a-In-Ga-O (In:Ga = 1:1) containing an F_i defect / HSE06 hybrid DFT (remark: a learned potential made the glass; not checked against measurements; a lower hop is often missed; one hop doesn't show how mobile it is) / standard deviation over sites of the lowest single-hop barrier (charge -1, F moves to another place): 0.27 eV
two H sitting in one O vacancy of amorphous In-Ga-Zn oxide having In:Ga:Zn = 1:3:6 / HISS (remark: a learned potential made the glass; not checked against measurements; a larger cell would probably lower r2SCAN's barrier at some sites) / standard deviation over sites of the lowest single-hop barrier (charge 0, from two H on metals to H2): 0.38 eV